DFT-HSE06 run on Zn5S2SeTe2 (R3m, rhombohedral), (11-20) face, 6.0 Å film finished: calculated electronic band gap = 2.99 eV
DFT-r2SCAN run on Cd3S2Se (Pmn21, orthorhombic), Ga_Cd (next to 4 S), 1 in 12 finished: a = 4.222 Å, lattice parameter b = 12.65 Å, unit cell dimension c = 5.914 Å, average bond length at the dopant site (4 nearest neighbors) = 2.372 Å, volume change per atom = -0.553 %
DFT-HSE06 run on Yb2Si2O7, slab cut parallel to the (110) plane, about 11 Å thick, with Se for the outermost O (remark: 4f levels left out) finished: calculated electronic band gap = 4.59 eV
r2SCAN+D3(BJ) run on BaSbSe2F (P21/c, monoclinic), freestanding sheet, 1 layer finished: electron affinity = 4.12 eV
DFT-r2SCAN run on Pd2Ni2Zn3 (R-3m), (10-11) surface, 3.5 Å film finished: surface energy per unit area = 1.66 J m⁻²
DFT-HSE06 run on Zr5AgSn3 (P63/mcm, hexagonal), V_Sn^×, 36-atom cell, from the pure elements (remark: doubtful: it includes the strain energy of another functional's geometry) finished: formation energy E_f = 3.27 eV
r2SCAN+D3(BJ)+SOC run on LuH2O2Cl (P21/m), (010) surface, 5.2 Å film (remark: doubtful: it includes the strain energy of another functional's geometry) finished: surface energy per unit area = 0.78 J m⁻²
r2SCAN+SOC run on LaAg2Zn2 (I4/mmm, tetragonal) finished: cell volume per atom = 20.8 Å3/atom
WC run on TiIrCo4 (F-43m) finished: density of states within about 0.4 eV of the Fermi energy = 1.287 states/eV per atom, spin polarisation in the vicinity of the Fermi level = -53.31 %, largest local spin magnetic moment μ_spin = 1.528 μ_B
DFT-PBEsol run on MoAl4 (Cm) finished: density of states within about 0.4 eV of the Fermi energy = 0.369 states/eV per atom
DFT-PBEsol run on Co2Pt3Cu (P4/mmm, tetragonal), (101) face, 5.2 Å film finished: density of states within about 0.2 eV of the Fermi energy = 1.159 states/eV per atom, spin polarisation in the vicinity of the Fermi level = -46.20 %, largest local spin magnetic moment μ_spin = 2.043 μ_B
r2SCAN+rVV10 run on InAl2NAs2 (P3m1, trigonal), (11-20) face, 3.9 Å film finished: ionization potential = 5.49 eV
DFT-HSE06 run on Zr2MoGe2 (P4/mbm, tetragonal), (100) face, 6.8 Å film finished: calculated electronic band gap = 0.00 eV
DFT-r2SCAN run on Hf2Sb (I4/mmm), Bi substituting for Sb, 1 in 16 finished: density of states within about 0.4 eV of the Fermi energy = 0.669 states/eV per atom
SevenNet-0 (machine-learned potential) run on LaBiIn2O6 (Pmn21, orthorhombic) finished: cell volume per atom = 14.4 Å3/atom
OFR2 run on NiZnAs (P4/nmm, tetragonal), (001) face, 22.1 Å film finished: electron work function = 4.49 eV
DFT-HSE06 run on Ca2HfPt7P3 (I-4m2, tetragonal), V_Pt^× (site 4 of 4), 26-atom cell, from the pure elements (remark: doubtful: it includes the strain energy of another functional's geometry) finished: formation energy E_f = 1.97 eV
DFT-HSE06 run on Li2CuAsS4 (I-42m, tetragonal), Ni_Li, 1 in 8 (remark: doubtful: it includes the strain energy of another functional's geometry) finished: substitution energy = 1.66 eV
PBEsol+SOC run on GeSb2Te4 (R3m, rhombohedral), Fe_Sb (site 2 of 2), 1 in 8 (remark: doubtful: the moment doesn't fit the electron count, so bands are partly filled on this k-mesh) finished: total spin magnetic moment of the cell = 4.255 μ_B, largest local spin magnetic moment μ_spin = 3.182 μ_B, maximum magnitude of the site-projected orbital moment = 0.210 μ_B
BEEF-vdW run on La3Pt3InGaSn (Pm, monoclinic) finished: cell volume per atom = 24.0 Å3/atom
HSE12s run on TaIr3 (R-3m) finished: calculated electronic band gap = 0.00 eV
DFT-r2SCAN run on L12 ScRh3, (311) face, 7.0 Å film finished: density of states within about 0.2 eV of the Fermi energy = 0.992 states/eV per atom
vdW-DF2 run on NbCo3, (0001) film, about 14 Å thick, with Ir for the outermost Co finished: density of states within about 0.2 eV of the Fermi energy = 0.996 states/eV per atom
PET-OMat-S (machine-learned potential) run on Au2SnSb2 (R-3m) finished: ΔEf = -0.08 eV per atom
AM05 run on BaAu11Zn (P-1, triclinic), N_i^×, 26-atom cell finished: density of states within about 0.4 eV of the Fermi energy = 0.297 states/eV per atom
DFT (LDA) run on V2CrS6 (C2/m, monoclinic) finished: density of states within about 0.2 eV of the Fermi energy = 0.728 states/eV per atom, spin polarisation in the vicinity of the Fermi level = -0.91 %, largest local spin magnetic moment μ_spin = 1.925 μ_B
DFT-r2SCAN run on Li12Ta3BiO16 (R3m, rhombohedral) finished: ΔEf = -2.44 eV per atom
r2SCAN+SOC run on CuAl2Se4 (I-42m) finished: density of states within about 0.2 eV of the Fermi energy = 0.574 states/eV per atom
DFT-r2SCAN run on CrNi8 (I4/mmm, tetragonal), Zn_Ni (next to 1 Cr and 11 Ni), 1 in 24 (remark: doubtful) finished: total spin magnetic moment of the cell = 20.86 μ_B
r2SCAN+SOC run on Ge3Te4 (C2/m, monoclinic) (remark: doubtful: it includes the strain energy of another functional's geometry) finished: ΔEf = 0.02 eV per atom
MACE-MPA-0 (machine-learned potential) run on MgLaAu2Zn2 (P-3m1), (10-10) surface, 11.6 Å film finished: surface energy per unit area = 1.01 J m⁻²
PET-OMat-S (machine-learned potential) run on Co3CuAl2 (P3m1, trigonal) finished: polycrystalline shear modulus in the Voigt-Reuss-Hill approximation = 64.19 GPa, Hill-averaged Young's modulus = 167.2 GPa, c11 = 240.1 GPa, c12 = 103.8 GPa, c13 = 73.51 GPa, c33 = 287.5 GPa